DFT results

MS2 gives NaCl-type InP ((001)-plane biaxial strain: -0.5%) an average DOS within approximately ±0.2 eV of the Fermi level of 0.504 states/eV per atom and a Fermi velocity averaged over the Fermi surface of 7.016 10⁵ m/s.
HSE06 gives Rb2TeAt6 (I4/m) a mean atomic volume of 48 Å^3/atom.